The reaction Sn-O + H2O → Sn-OH + H-O of one molecule with one Sn-O bond in ZnSnO3 in the amorphous state (at one 2.02 Å bond picked for a low transition state, with the attacked Sn bonded to 5 O, and the leaving O to 1 Zn and 2 Sn at angles of 117° and 141° to the bond, with the molecule beside it, before it reacts) was studied in r2SCAN+rVV10 (remark: a learned potential made the glass; other bonds change too), where its attacked-Sn Bader charge equals 2.53 e, its Bader effective charge of the departing O atom equals -1.31 e, its atoms-in-molecules (AIM) net charge of the molecule's oxygen equals -1.31 e and its QTAIM charge of the transferred H atom equals 0.64 e.
The reaction Sn-O + CH3OH → Sn-OCH3 + H-O of one molecule with one Sn-O bond in SnO2 in the amorphous state (at one 2.28 Å bond picked as typical, with the attacked Sn bonded to 6 O, and the leaving O to 3 Sn at angles of 100° and 136° to the bond, in the product) was studied in r2SCAN+rVV10 (remark: a learned potential made the glass; other bonds change too; the molecule falls apart with no barrier), where its attacked-Sn Bader charge equals 2.52 e, its Bader effective charge of the departing O atom equals -1.25 e, its atoms-in-molecules (AIM) net charge of the molecule's oxygen equals -1.24 e and its QTAIM charge of the transferred H atom equals 0.63 e.